According to r2SCAN+rVV10, the (110) face of Cr-Ni-Zn compound CrNi5Zn4 (space group P4/mmm) (thickness t = 5.5 Å) (remark: doubtful: the cells may be in different spin or electronic states, so their differences needn't come from the stated change) has a work function of 4.64 eV.
According to vdW-DF, the Nb-Co compound NbCo (space group Pnma) has a density of states within about 0.4 eV of the Fermi energy of 0.826 states/eV per atom.
According to DFT-HSE06, tantalum titanium carbide (Ta5Ti3C8) (space group C222) has a density of states within about 0.4 eV of the Fermi energy of 0.241 states/eV per atom.
At the DFT-PBEsol level, the Pt-Ni compound Pt3Ni5 (space group R3m) shows an a of 2.639 Å, a length of lattice vector c of 49.75 Å, a crystallographic density Dx of 14.59 g/cc, an average distance from each atom to its closest neighbor of 2.515 Å and a shortest nearest-neighbor distance of 2.428 Å.
At the PBEsol+DMFT level, a Pb-on-Nb substitution in L12 NbRu3 (on 1 of 8 sublattice sites) shows a largest long-lived d-shell local moment in the paramagnetic state of 0.157 μ_B and a highest instantaneous on-site magnetic moment of the d electrons of 1.705 μ_B.
According to DFT-HSE06, the (11-20) surface of MgLaNi2Si2 (space group P-3m1) (8.2 Å film) has a theoretical energy gap of 0.00 eV.
At the r2SCAN+SOC level, a neutral Sb vacancy (next to 10 Ti) in Ti10ZnSb5 (space group C2) (32-atom cell, from the pure elements) (remark: doubtful: it includes the strain energy of another functional's geometry) shows an E_f of 4.08 eV.
According to DFT (LDA), the (100) face of zirconium titanium silicide (Zr2TiSi2) (space group P4/mbm) (thickness t = 3.4 Å) (remark: doubtful: it includes the strain energy of another functional's geometry) has an E_surf of 2.68 J m⁻².
According to rev-vdW-DF2, the (10-10) face of La-Rh compound LaRh2 (space group P63/mmc) (thickness t = 13.9 Å) (remark: doubtful: it includes the strain energy of another functional's geometry) has an E_surf of 1.63 J m⁻².
At the DFT-HSE06 level, a Cl-on-Te substitution in Ga2S2Te (space group I41md) (on 1 of 6 sublattice sites) shows a theoretical largest gap near EF of 1.809 eV and a theoretical gap between the highest occupied and lowest unoccupied levels of 0.000 eV.
According to SG4, calcium zinc germanide (Ca3Zn2Ge4) (space group C2/m) has a density of states within about 0.2 eV of the Fermi energy of 0.215 states/eV per atom.
At the DFT-PBEsol level, ordered Sn0.5Si2.5N4 (space group F-43m) shows an electron band mass of 0.47 m_e.